Compound  Symmetry  Method  Remark  Result
NiAlF6  C2/m  r2SCAN+rVV10  without LO-TO splitting  highest optical phonon frequency at Γ 685 1/cm
InGa3Al3N7  R3m, no. 160  r2SCAN-L  -  CBM effective mass 0.26 m0